Computed values

ordered Sn0.5Si0.5O2 in Fmmm, no. 69; revPBE (remark: doubtful); mh* (harmonic average over directions) 1.449 m₀
Ta2O5 in Cmmm, +2% biaxial strain in the (100) plane; GLLB-SC (remark: doubtful); mh* (harmonic average over directions) 2.594 m₀
SrLa2ZrO6 in P21/c, no. 14; DFT-PBE (remark: doubtful); mh* (harmonic average over directions) 1.810 m₀
ordered Sc0.6In0.2Ga0.2N in R3m, no. 160; revTPSS; mh* (harmonic average over directions) 0.605 m₀
Ca5ZnO6 in P-6m2, +1.5% biaxial strain in the (0001) plane; PBE+D3; mh* (harmonic average over directions) 3.329 m₀
SnPbBr4 in P2/m, no. 10; DFT (LDA); mh* (harmonic average over directions) 0.900 m₀
In5AlP6 in P3m1, no. 156; SCAN; mh* (harmonic average over directions) 0.189 m₀
SnO2 in Fd-3m, at 1.5 GPa; GLLB-SC (remark: doubtful); mh* (harmonic average over directions) 4.085 m₀
h-boron nitride in P63/mmc, no. 194, -3% (0001) biaxial strain; SCAN (remark: doubtful); mh* (harmonic average over directions) 0.923 m₀
CuInGeS4 in I-4, no. 82; DFT (LDA); mh* (harmonic average over directions) 0.400 m₀
Ca2GeO4 (calcium orthogermanate) in P63mc, no. 186; LAK (remark: doubtful); mh* (harmonic average over directions) 2.140 m₀
In6P5As in Cm; DFT-PBE (remark: doubtful: the gap is so narrow that the bands may be inverted); mh* (harmonic average over directions) 0.068 m₀
Ga4TeSe2S in Cm, +1.2% biaxial strain in the (001) plane; rev-vdW-DF2; mh* (harmonic average over directions) 0.307 m₀; strain energy per atom 1.405 meV atom⁻¹; half-trace of the in-plane stress tensor (compression negative) 0.877 GPa
TaO2F in P4/mmm; revPBE (remark: doubtful); mh* (harmonic average over directions) 1.817 m₀
19H-SiC in P3m1, +2.4% biaxial strain in the (0001) plane, other dimensions held; GFN1-xTB (tight binding); mh* (harmonic average over directions) 0.772 m₀ [experimental value: unstrained SiC (α, P63mc): hole mass 1 m_e (weighted average)]
CuC5N3H4S in P21, at 6 GPa; PBE+D3 (remark: doubtful); mh* (harmonic average over directions) 1.366 m₀